Computed values

1. F⁻-mediated splitting of SiH(GeH<sub>3</sub>)<sub>2</sub>-GeH<sub>3</sub> (SiGe model cluster) at its Si–Ge bond under aqueous conditions, 3 additional explicit water molecules, 1 M etchant, associative mechanism: ωB97M-V/C-PCM//B3LYP-D4 (remark: this method missed its lab check; no saddle was found, so a constrained structure stands in for it) ΔG<sub>TS2</sub> relative to the free reactants (Si-Ge breaking, T = 25 °C) 73.3 kJ mol⁻¹
2. the aqueous cleavage of the Si-O bond of Si(OH)F2-OSiH3 (a cluster model of SiO2) by water (helped by NH4⁺), 3 further explicit waters, etchant at 1 mol/L, associative path: LC-ωPBE-D3(BJ)/SMD//B3LYP-D4 (remark: this method missed its lab check; in ωB97M-V/SMD it lies below a neighboring minimum, so is no barrier from that side) Gibbs free energy of the second transition state (H transfer) relative to the separated reactants at 25 °C 33.7 kJ mol⁻¹, ΔG(TS3, H transfer) vs. separated reactants at 25 °C 45.2 kJ mol⁻¹, TS4 Gibbs energy ΔG referenced to the separate reactants at 25 °C (Si–O bond rupture) 50.7 kJ mol⁻¹